Simulation summary

α-cristobalite SiO2(101) surface with 4.9 single silanol groups per nm², loss peak (mostly the antisymmetric C-H stretch of CH3 bonded to Si) in the infrared difference spectrum (after less before, reacting groups only, field normal to the surface, 20 cm-1 line width) of the step O-SiMe3* + SiH2Cl2 → O-SiH2Cl* + SiMe3Cl (earlier: SiMe3(NMe2) binds at O-H and loses NMe2 as HNMe2), 1.6 nm² cell; r²SCAN+rVV10 (remark: not checked against measurements; the product may have lower forms); IR intensity loss per cell (equivalent single line of the same peak height): 16 km/mol